First-principles data

| Formula | Space group | Case | Method | Remark | Result |
|---|---|---|---|---|---|
| CaNbO₂S | P4/mmm | on the lattice of SrNbO2S | LAK | - | average DOS within approximately ±0.2 eV of the Fermi level 0.311 states/eV per atom |
| SrNbO3 | P4/mbm | +1.6% uniaxial strain along [001], other dimensions held | DFT (PBEsol) | - | average DOS within approximately ±0.2 eV of the Fermi level 0.253 states/eV per atom |
| MoCoSi | F4̄3m | - | WC | - | average DOS within approximately ±0.2 eV of the Fermi level 1.369 states/eV per atom; mean Fermi velocity ⟨vF⟩ 1.844 10⁵ m/s; spin polarization near the Fermi level 30.19 %; maximum spin magnetic moment on a single atom 0.231 Bohr magnetons |
| CoIr | P63/mmc | - | DFT-LDA | not the ground state | average DOS within approximately ±0.2 eV of the Fermi level 1.486 states/eV per atom; mean Fermi velocity ⟨vF⟩ 3.032 10⁵ m/s; spin polarization near the Fermi level 1.37 %; maximum spin magnetic moment on a single atom 1.336 Bohr magnetons |
| K2AgF4 | Cmmm | - | r2SCAN meta-GGA | doubtful: the average over energy may be far from the value at the Fermi level itself, and can even change the other way | average DOS within approximately ±0.2 eV of the Fermi level 0.671 states/eV per atom |
| PbTaCSn | R3m | - | rev-vdW-DF2 | - | average DOS within approximately ±0.2 eV of the Fermi level 0.603 states/eV per atom |
| Na₂KVF₆ | Fm3̄m | - | r2SCAN meta-GGA | - | average DOS within approximately ±0.2 eV of the Fermi level 0.754 states/eV per atom; spin polarization near the Fermi level 100 %; maximum spin magnetic moment on a single atom 1.834 Bohr magnetons |
| AuCu3-type YSn3 | Pm-3m | - | r2SCAN meta-GGA | - | average DOS within approximately ±0.2 eV of the Fermi level 0.521 states/eV per atom; mean Fermi velocity ⟨vF⟩ 7.778 10⁵ m/s; polycrystalline shear modulus in the Voigt-Reuss-Hill approximation 17.79 GPa; Hill-averaged Young's modulus 48.78 GPa; C11 74.43 GPa; C12 57.11 GPa |
| SrHf₅ | P2/m | +2.25% uniaxial strain along [010] | DFT (PBEsol) | - | average DOS within approximately ±0.2 eV of the Fermi level 1.230 states/eV per atom; energy relative to the unstrained structure 4.172 meV per atom; stress along the uniaxial loading direction (positive for tension) 2.465 GPa |
| L12 PdCu₃ | - | -1% biaxial strain in the (001) plane | DFT-LDA | - | average DOS within approximately ±0.2 eV of the Fermi level 0.362 states/eV per atom; energy relative to the unstrained structure 1.708 meV per atom; mean in-plane normal stress in the tension-positive convention -1.935 GPa |
| CdTe | P6₃/mmc | - | RPBE | - | average DOS within approximately ±0.2 eV of the Fermi level 0.201 states/eV per atom; mean Fermi velocity ⟨vF⟩ 4.181 10⁵ m/s |
| Mn₃RhN | Pm3̄m | - | DFT (PBEsol) | doubtful | average DOS within approximately ±0.2 eV of the Fermi level 1.293 states/eV per atom |